First-principles data

1. B2 CoFe (space group Pm-3m): r2SCAN+rVV10 (remark: doubtful: it includes the strain energy of another functional's geometry) E_f -0.2 eV per atom
2. CaMn2B2O7 (space group R32): PBE+U E_f -2.5 eV per atom
3. HgMn3Te4 (space group P-3m1), spins ferromagnetic: DFT (LDA) (remark: doubtful: it includes the strain energy of another functional's geometry) E_f 0.2 eV per atom
4. Sr2NbZrO6 (space group P4/mmm): SevenNet-0 (machine-learned potential) E_f -3.0 eV per atom
5. SnS2 (space group Fd-3m): PBE+D3 E_f -0.4 eV per atom [observed: SnS2 (hexagonal, P-3m1): formation enthalpy -153.6 kJ/mol (298.15 K)]
6. K3PCl6 (space group Fm-3m): DFT-PBEsol E_f -1.4 eV per atom
7. In3PNSb (space group Imm2): MACE-MPA-0 (machine-learned potential) E_f 0.1 eV per atom
8. Pb2TiSnO6 (space group P4/mmm): DFT-PBEsol E_f -1.9 eV per atom
9. WMoS2Se2 (space group P3m1): PET-MAD-S 1.6 (machine-learned potential) (remark: doubtful: it includes the strain energy of another functional's geometry) E_f -0.8 eV per atom
10. Mn6SnGeC2 (space group P4/mmm): DFT (r2SCAN) (remark: doubtful: it includes the strain energy of another functional's geometry) E_f 0.0 eV per atom
11. CaCu2GeSe4 (space group I-4): DFT-PBEsol E_f -0.6 eV per atom
12. LiIrSc2 (space group Fm-3m): DFT-PBEsol E_f -0.6 eV per atom
13. AgZnH2 (space group P4/mmm): PET-OMAD-S (machine-learned potential) E_f 0.5 eV per atom
14. Li2NCl (space group P-6m2): WC (remark: doubtful: it includes the strain energy of another functional's geometry) E_f -1.1 eV per atom
15. VFeO3 (space group R3): DFT-PBE E_f -1.7 eV per atom
16. Nb2Al3C4 (space group P63/mmc): DFT (LDA) (remark: doubtful: it includes the strain energy of another functional's geometry) E_f -0.3 eV per atom